{"compound": "intermediate in the aqueous cleavage of the Si-O bond of Si(OSiH3)2(CH3)-OSiH3 (a cluster model of a low-k organosilicate) by OH⁻", "system": "3 further explicit waters, etchant at 1 mol/L, associative path; at this point: adduct", "method": "B3LYP-D4/C-PCM", "Si-O distance (bond to the leaving group) [Å]": 1.835}
{"compound": "the third transition state in the aqueous cleavage of the Si-O bond of SiF3-OSiH3 (a cluster model of SiO2) by two HF", "system": "3 further explicit waters, etchant at 1 mol/L, its parts already together, associative path; at this point: Si-O breaks and H transfer", "method": "B3LYP-D4/C-PCM", "Si-O distance (bond to the leaving group) [Å]": 2.529, "magnitude of the imaginary frequency [cm-1]": 40}
{"compound": "the intermediate in the aqueous cleavage of the Si-O bond of Si(CH=CH2)(OH)2-OSiH3 (a cluster model of a low-k film or a silane's monolayer) by OH⁻", "system": "3 further explicit waters, etchant at 1 mol/L, associative path; at this point: adduct", "method": "B3LYP-D4/C-PCM", "Si-O distance (bond to the leaving group) [Å]": 1.774}
{"compound": "first transition state in the aqueous cleavage of the Si-O bond of Si(OH)2(O⁻)-OSiH3 (a cluster model of SiO2 in an alkali) by H3PO4", "system": "3 further explicit waters, etchant at 1 mol/L, associative path; at this point: Si-O forms", "method": "B3LYP-D4/C-PCM", "Si-O distance (bond to the leaving group) [Å]": 1.685, "magnitude of the imaginary frequency [cm-1]": 118, "Si-O distance (forming bond) [Å]": 2.202, "angle between the forming bond and the bond to the leaving group [degrees]": 175}
{"compound": "second transition state of attack by aqueous HF with H₃O⁺ on the SiO₂ model cluster Si(OH)₃-OSi(OH)F₂ (Si–O cleavage pathway)", "system": "3 further explicit waters, etchant at 1 mol/L, its parts already together, associative path; at this point: H transfer", "method": "B3LYP-D4/C-PCM", "Si-O distance (bond to the leaving group) [Å]": 1.711, "magnitude of the imaginary frequency [cm-1]": 160}
{"compound": "third transition state in the aqueous cleavage of the Si-O bond of Si(OSiH3)3-OSiH3 (a cluster model of SiO2) by water", "system": "3 further explicit waters, in pure water, associative path; at this point: Si-O breaks and H transfer", "method": "B3LYP-D4/C-PCM", "Si-O distance (bond to the leaving group) [Å]": 1.875, "magnitude of the imaginary frequency [cm-1]": 571}
{"compound": "second intermediate in the aqueous cleavage of the Si-O bond of Si(OCH3)2(CH2OC(O)(CH2CH2CH3))-OCH3 by acid hydrolysis with H3O⁺", "system": "3 further explicit waters, etchant at 1 mol/L, associative path; at this point: adduct", "method": "B3LYP-D4/C-PCM", "Si-O distance (bond to the leaving group) [Å]": 1.912}
{"compound": "TS3 structure on the aqueous-phase pathway for Si–O scission of Si(OH)F₂-OSiH₃ (a molecular model of SiO₂) by the HF₂⁻ anion", "system": "3 further explicit waters, etchant at 1 mol/L, associative path; at this point: H transfer", "method": "B3LYP-D4/C-PCM", "Si-O distance (bond to the leaving group) [Å]": 1.863, "magnitude of the imaginary frequency [cm-1]": 510}
{"compound": "first transition state in the aqueous cleavage of the Si-O bond of Si(OH)2F-OSi(OH)3 (a cluster model of SiO2) by water (helped by F⁻)", "system": "3 further explicit waters, etchant at 1 mol/L, associative path; at this point: Si-O forms", "method": "B3LYP-D4/C-PCM", "Si-O distance (bond to the leaving group) [Å]": 1.628, "magnitude of the imaginary frequency [cm-1]": 147, "Si-O distance (forming bond) [Å]": 2.250, "angle between the forming bond and the bond to the leaving group [degrees]": 85}
{"compound": "second intermediate in the aqueous cleavage of the Si-O bond of SiF3-OB(OH)2 (a cluster model of borosilicate glass) by OH⁻", "system": "3 further explicit waters, etchant at 1 mol/L, associative path; at this point: adduct", "method": "B3LYP-D4/C-PCM", "Si-O distance (bond to the leaving group) [Å]": 1.764}
{"compound": "gaseous SiOBr2⁻", "system": "doublet, anion of: dibromooxosilicon", "method": "ωB97X-D3(BJ)", "Si-O distance [Å]": 1.540, "Si-Br distance (center to ligand) [Å]": 2.337, "Br-Si-Br angle [degrees]": 101, "Br-Si-O angle [degrees]": 115}
{"compound": "second transition state in the aqueous cleavage of the Si-O bond of Si(OH)F2-OH by acid hydrolysis with H3O⁺", "system": "3 further explicit waters, etchant at 1 mol/L, associative path; at this point: H transfer", "method": "B3LYP-D4/C-PCM", "Si-O distance (bond to the leaving group) [Å]": 1.688, "magnitude of the imaginary frequency [cm-1]": 259}